monoclinic SrGeSe2 (Cc) was studied in r2SCAN+rVV10, where its change of the mean refractive index with pressure equals 97.04 10⁻³ per GPa, its largest acousto-optic figure of merit for longitudinal sound equals 329.33 10⁻¹⁵ s³/kg and its largest Brillouin figure n⁷p²/ρv equals 6194 10⁻⁹ m² s/kg.